DFT results

* monoclinic ZrO2 (P21/c), Co on Zr's site, charge -2, spin 3/2, about C1 symmetry, nucleus: Zr with 7 O at 1.97 to 2.34 Å, 3.85 Å from the atom with the most spin: PBEsol on HSE06 geometries (remark: not checked against measurements) ⁹¹Zr quadrupole coupling constant CQ -22.8 MHz